First-principles data

Crystal & Case & Theory & Remark & Exit angle of the F ejected from the front (from the normal) [degrees] & off-normal exit angle of the reflected Ar projectile [deg] & Change in flight direction of the Ar projectile on reflection [deg] \\
\hline
fluorinated monoclinic HfO$_{2}$($\bar{1}$11) with 18.3 × 10¹⁴ F atoms/cm² & one impact of a neutral 50 eV Ar atom, normal incidence at 0 K, aimed 0.1 Å off the highest Hf, the path missing an F 1.8 Å above the top by 0.54 Å and a top-level Hf by 0.10 Å & r2SCAN molecular dynamics & not checked against measurements; one trajectory, not a mean & 46 & 54 & 126 \\